Calculated properties

gaseous AsOI2⁺, singlet, rearranged, cation of: diiodooxoarsenic / ωB97X-D3(BJ) / Hirshfeld charge on the As atom 0.63 e / Hirshfeld charge on the O atom -0.24 e / Hirshfeld charge on each I atom 0.30 e
Br-covered Ag(100) at a coverage of 3.0 Br atoms/nm², starting from the clean surface, reaction Br(g) → Br(surface), simulation cell with a 1.33 nm² cross-section parallel to the surface / RPBE//r2SCAN+rVV10 (remark: r2SCAN+rVV10 missed its lab check) / mean reaction energy (from zero up to this coverage) -2.42 eV
pseudomorphic Pd overlayer on Au(100) / rev-vdW-DF2 (remark: the same calculation in r2SCAN+rVV10 missed its lab check on wetting) / energy per atom to add monolayer 1 from the unstrained bulk metal (negative if it wets) 0.28 eV / energy per atom to add monolayer 2 from the unstrained bulk metal 0.05 eV / energy per atom to add monolayer 3 from the unstrained bulk metal 0.02 eV / change in surface energy from the first monolayer, against the bulk metal 0.52 J/m² / binding energy per atom of the first monolayer against free atoms (positive if bound) 3.75 eV / energy per atom to bury the first monolayer under the substrate's top layer -0.47 eV
isolated Sn⁰–Ba⁰ atom pair, lowest potential curve found, separated-atom asymptote set to zero / scalar-relativistic ωB97M-V (remark: not checked against measurements) / interaction energy (0.8 Å apart) 773.4 eV / interaction energy (0.9 Å apart) 492.5 eV / interaction energy (1 Å apart) 316.1 eV / interaction energy (1.1 Å apart) 208.3 eV / interaction energy (1.2 Å apart) 141.3 eV / interaction energy (1.3 Å apart) 97.97 eV
an O vacancy near the interface of SiO2 on Si(001), 0.0 Å into the Si from interface 1, total charge 0, reaction: Si-Si + H2 → Si-H + H-Si / DFT-HSE06 (remark: one path at one site in one model; the reactants have a lower arrangement; not checked against measurements) / forward barrier 1.50 eV
removal of one oxygen atom from an isolated Si(O)H<sub>2</sub> molecule to leave SiH<sub>2</sub> / CCSD(T)//ωB97X-D3(BJ) (remark: not checked against measurements) / bond dissociation energy at 0 K 6.24 eV
clean c-TaN(100) with a distorted structure, C atom (bonded to H and 2 C, and to Ta of the surface; C-C 1.40 to 1.43 Å, C-surface Ta 2.74 Å) of intact adsorbed aniline, adsorption density 0.65 nm⁻² / PBEsol ΔSCF on r2SCAN+rVV10 geometries (remark: its lab check passed, but had no case like this; the thin slab distorts; the surface is metastable, as it has a lower form; the slab is probably too thin, so it may be 0.4 eV off) / core-level C 1s binding energy (from the Fermi level, calibrated to one measured line) 284.64 eV
polar orthorhombic (Pca21) ZrO2 with Bi on 6.25% of the cation sites and compensating vacancies on 1.56% of the O sites, stress-free, one quasi-random Zr30Bi2O63 cell, uniform polarization reversal with oxygen crossing the cation planes, through Pbcm / HSE06 on r2SCAN+rVV10 geometries (remark: not checked against measurements) / switching barrier 158.4 meV per formula unit